- gaseous Mo(vtms)(CO)5⁻, doublet, in loosely held pieces, anion of: pentacarbonyl(vinyltrimethylsilane)molybdenum: ωB97X-D3(BJ) shortest molybdenum–carbon distance 1.938 Å